Computed values

r²SCAN predicts that cubic BaNbO3 has a DOS near EF (about ±0.2 eV) of 0.253 states/eV per atom, a Hill-averaged shear modulus GH of 100.7 GPa, an isotropic Young's modulus in the Voigt–Reuss–Hill (VRH) scheme of 255.7 GPa, an elastic stiffness coefficient c11 of 348.6 GPa, an elastic stiffness coefficient c12 of 103.3 GPa and an elastic stiffness coefficient c44 of 88.26 GPa.